Calculated properties

At the r2SCAN level, BrLiSZn in P3m1 (lattice fixed to that of LiCdSBr) shows a ⟨dNN⟩ of 2.521 Å and an average nearest-neighbor distance at the 4-coordinate Zn site of 2.523 Å.
At the LDA level, AlF6Rh in R-3 shows an average high-frequency dielectric constant of 3.024, an isotropically averaged refractive index n(λ → ∞) of 1.739 and a ne − no of 0.073.
At the LDA level, Au3VTe4 in P-43m shows a volume of 28.3 Å³/atom.
At the r2SCAN+D3(BJ)-ATM+SOC level, GaGe2Sb in I-42d (pressure: 3 GPa) shows a computed direct band gap of 0.180 eV.
At the PBEsol level, Ag3FO4S in P-43m (-3% [110] uniaxial strain) shows a computed direct band gap of 1.620 eV.
According to PBEsol, K2LiNaS2 in P-4m2 has an electron band mass of 0.31 mₑ.
At the HSE06 level, WVC2 in P-6 shows a formation energy from the elements of 0.01 eV/atom.
According to HSE06, AlAs4GaInV in Pm (+2.4% [100] uniaxial strain) has a volume of 24.8 Å³/atom.
According to r2SCAN, AlGaIn3N5 in R3m (-1.5% (10-10) biaxial strain) has a volume of 13.4 Å³/atom.
According to PBE0-1/3+SOC, S7Se3Sn3Zr2 in P3m1 has a computed direct band gap of 2.853 eV.
At the PBEsol+DMFT level, GeMoO2 in R-3m (-3% [11-20] uniaxial strain) shows a largest long-lived d-shell local moment in the paramagnetic state of 0.116 μ_B, a largest unscreened (instantaneous) d-shell local moment of 1.628 μ_B and a ratio of the quasiparticle effective mass to the band mass of 1.123.
At the evGW0@r2SCAN level, wurtzite beryllium selenide in P63mc (+4.5% [1-100]/[11-20] shear strain) shows a computed band gap Eg of 4.27 eV. As measured, unstrained BeSe (F-43m) has a band gap of 4.2 eV.